Simulation summary

We ran one-shot HSE06 on r2SCAN+rVV10 orbitals and geometries on an m-HfO2 (-111) slab in vacuum (P21/c, 6 cation layers) (bare, doped with 2 Sc for Hf and 1 O vacancy per 44 Å² cell, dopants in the outermost cation layer) (remark: not checked against measurements) and found that its solution energy (taking up bixbyite Sc2O3 and giving off monoclinic HfO2) is 0.074 eV per Sc.